First-principles data

Calculations on N3 Ti1 V1 Zr1 in P3m1 with DFT-r2SCAN yield a length of lattice vector a of 3.065 Å and a length of lattice vector c of 7.430 Å.

Calculations on Nb4 Pt1 in Fmmm with DFT-r2SCAN yield a length of lattice vector a of 3.493 Å, a b-axis length of 4.359 Å and a length of lattice vector c of 22.83 Å.

Calculations on Se on the S site (Se_S) in NaCl-type yttrium monosulfide (12.5% Se) with DFT-r2SCAN yield a length of lattice vector a of 5.561 Å, an average distance from the impurity site to the 6 nearest atoms of 2.908 Å and a relative change in volume per atom of 2.019 %.

With DFT-r2SCAN, we obtain for Mo1 Si2 Ta2 in P4/mbm a length of lattice vector a of 6.548 Å, a length of lattice vector c of 3.540 Å, a ρ of 11.24 g cm⁻³, a mean NN distance of 2.506 Å and a shortest interatomic distance of 2.414 Å.